Calculated properties

crystal & case & theory & remark & result \\
\hline
diamond (Fd-3m) with 3.12% of the C atoms replaced by Sb (5.5×10²¹ cm⁻³) & periodic dopants in charge state q = 0, undoped lattice parameters from r2SCAN, w/o SOC & DFT (r2SCAN) & not checked against measurements & VBM shift upon doping, with host-core alignment 0.254 eV; Bloch character retained by the valence band edge 81 %; Sb character of the VBM 13 %; change in CBM energy due to doping, with the host atom cores as reference -0.289 eV; unfolded weight at the conduction band edge Ec 90 %; Sb-projected weight of the conduction-band edge 19 % \\
diamond (Fd-3m) with Ga on 3.12% of the C sites (5.5×10²¹ cm⁻³) & periodic array of neutral dopants, at the undoped r2SCAN lattice, no spin-orbit coupling & LAK on r2SCAN geometries & not checked against measurements; its carriers are neither clearly free nor bound; the valence band edge is ill-defined & doping-induced shift of the lowest VBM-derived level -1.483 eV; spectral weight of the lowest sublevel of the split valence band edge 30 %; doping-induced shift of the second-lowest sublevel of the split valence band edge 1.011 eV; weight of the second-lowest split VBM level in the spectral function 63 % \\